Calculated properties

Formula; Symmetry; System; Theory; Electronic density of states near the Fermi level (within about 0.4 eV) [states/eV per atom]
NiPtCd2Al8; P2/m; +1.5% biaxial strain in the (001) plane; DFT-LDA; 0.316